{"formula": "orthorhombic Bi1 O7 Y3", "sg": "Cmcm", "case": "sulfur dopant on an oxygen site (S_{O}) (site 3 of 4), 1 out of 28", "xc": "PBEsol", "substitutional energy [eV]": 3.72}
{"formula": "orthorhombic As5 Ga2 In4 P1", "sg": "Pmm2", "case": "neutral indium vacancy (V_{In}) (site 1 of 4), 24-atom simulation cell", "xc": "HSE06", "calculated maximum gap around the Fermi energy [eV]": 0.421, "calculated highest occupied to lowest unoccupied eigenvalue gap [eV]": 0.000}
{"formula": "γ-H4NBr", "sg": "P4/nmm", "case": "sheet, 2 layers", "xc": "HSE06+D3", "cleaving energy [J/m²]": 0.35}
{"formula": "orthorhombic Mo1 Ta1 Te4", "sg": "Pmn2_1", "case": "free-standing 2D crystal, 1-layer", "xc": "MACE-MPA-0 (machine-learned potential)", "remark": "doubtful: it includes the strain energy of another functional's geometry", "formation energy per atom [eV per atom]": -0.31}
{"formula": "monoclinic Ag2 Au1 In2 Pd2", "sg": "C2/m", "case": "(100) slab, 9.1 Å slab", "xc": "HSE03", "remark": "doubtful: the cells may differ in a second way, such as a distortion that only some of them made, so their differences needn't come from the stated change", "WF [eV]": 4.04}
{"formula": "tetragonal Ba2 N2 Ni1", "sg": "I4/mmm", "case": "(001) slab, 12.6 Å slab", "xc": "r²SCAN", "electron affinity (EA) [eV]": 0.88}
{"formula": "CdCu2O3", "sg": "P2/m", "xc": "PBEsol+D3(BJ)", "density of states within about 0.4 eV of the Fermi energy [states/eV per atom]": 0.312}
{"formula": "tetragonal Pd4 Rh1 Y5", "sg": "P4/mmm", "case": "(110) slab, 9.8 Å slab", "xc": "HSE06", "calculated bandgap [eV]": 0.00}
{"formula": "KIO3", "sg": "R3", "case": "N substituting for O (site 2 of 4), 1 in 24", "xc": "r²SCAN", "total spin moment ms of the cell [Bohr magnetons]": 1, "highest spin moment of any atom [Bohr magnetons]": 0.680}
{"formula": "orthorhombic Ag1 Au1 Ba1 F12", "sg": "Pmm2", "xc": "r²SCAN+D4", "remark": "doubtful: it includes the strain energy of another functional's geometry", "formation energy per atom [eV per atom]": -1.61}
{"formula": "orthorhombic Mo5 Nb7", "sg": "Cmmm", "case": "tungsten dopant on a molybdenum site (W_{Mo}) (next to 4 Mo and 4 Nb), 1 out of 10", "xc": "r²SCAN", "unit cell dimension a [Å]": 6.484, "cell length b [Å]": 19.43, "c-axis lattice parameter [Å]": 3.222, "mean distance between the dopant and its 8 nearest neighbours [Å]": 2.771, "relative change in mean atomic volume [%]": 0.060}
{"formula": "Sc3ZrO", "sg": "Cm", "xc": "r²SCAN", "bulk modulus [GPa]": 88}
{"formula": "orthorhombic As3 La2 Ni1 Rh4", "sg": "C222", "case": "gold dopant on a rhodium site (Au_{Rh}) (site 2 of 3), 1 out of 12", "xc": "PBEsol", "remark": "doubtful: it relaxed to a cell whose proportions differ from the given one's by over 8%", "density of states within about 0.4 eV of the Fermi energy [states/eV per atom]": 0.810, "spin polarization around the Fermi energy [%]": -6.68, "total spin moment ms of the cell [Bohr magnetons]": 1.403, "highest spin moment of any atom [Bohr magnetons]": 0.313}
{"formula": "hexagonal Al3 Cr1 Ge2 La3", "sg": "P-62m", "xc": "r²SCAN", "unit cell dimension a [Å]": 7.277, "c-axis lattice parameter [Å]": 4.479, "ρ [g cm⁻³]": 5.618, "mean nearest-neighbor separation [Å]": 2.873, "separation of the closest pair of atoms [Å]": 2.794}
{"formula": "monoclinic In1 Mg3 Zn1", "sg": "C2/m", "case": "neutral magnesium vacancy (V_{Mg}) (next to 1 In, 7 Mg and 5 Zn), 30-atom simulation cell", "xc": "LDA", "density of states within about 0.4 eV of the Fermi energy [states/eV per atom]": 0.371}
{"formula": "tetragonal Fe1 Ni1 V1 Zn3", "sg": "I4/mmm", "xc": "r²SCAN", "remark": "doubtful", "ρ [g cm⁻³]": 7.839, "mean nearest-neighbor separation [Å]": 2.559, "unit cell dimension a [Å]": 3.752, "c-axis lattice parameter [Å]": 21.76, "mean nearest-neighbour (NN) distance of nickel for a coordination number of 12 [Å]": 2.585, "mean nearest-neighbour (NN) distance of iron for a coordination number of 12 [Å]": 2.585}
{"formula": "rhombohedral Mn5Al8", "case": "titanium dopant on an aluminum site (Ti_{Al}) (next to 8 Al and 3 Mn), 1 out of 16", "xc": "PET-OMat-S (machine-learned potential)", "substitutional energy [eV]": -0.63}
{"formula": "orthorhombic Mo2 Ni1 W3", "sg": "Amm2", "case": "(010) slab, 4.8 Å slab", "xc": "r²SCAN", "mean nearest-neighbor separation [Å]": 2.488, "film thickness t from the outermost nuclear positions [Å]": 4.141, "separation of the closest pair of atoms [Å]": 2.424}
{"formula": "monoclinic chromium diarsenide", "sg": "C2/m", "case": "(100) slab, 7.6 Å slab", "xc": "PBEsol", "WF [eV]": 4.68}
{"formula": "monoclinic Fe2 Ni3 Pt2", "sg": "C2/m", "case": "(100) slab, 8.1 Å slab", "xc": "r²SCAN", "density of states within about 0.2 eV of the Fermi energy [states/eV per atom]": 0.812, "spin polarization around the Fermi energy [%]": -63.60, "highest spin moment of any atom [Bohr magnetons]": 3.286}
{"formula": "tetragonal Te4 Ti5", "sg": "I4/m", "case": "cobalt dopant on a titanium site (Co_{Ti}) (12-fold site), doped with 10% cobalt", "xc": "r²SCAN", "density of states within about 0.4 eV of the Fermi energy [states/eV per atom]": 0.664}
{"formula": "In2SiS2Se", "sg": "P-1", "case": "sheet, 1 layer", "xc": "rVV10", "ionization potential [eV]": 5.16}
{"formula": "LaGeI", "sg": "P-3m1", "case": "neutral O interstitial, 24-atom cell", "xc": "rev-vdW-DF2", "density of states within about 0.4 eV of the Fermi energy [states/eV per atom]": 0.271}
{"formula": "Nb5Ir4Rh", "sg": "P4/mmm", "case": "Pd substituting for Rh, 1 in 4", "xc": "r²SCAN", "density of states within about 0.4 eV of the Fermi energy [states/eV per atom]": 0.773}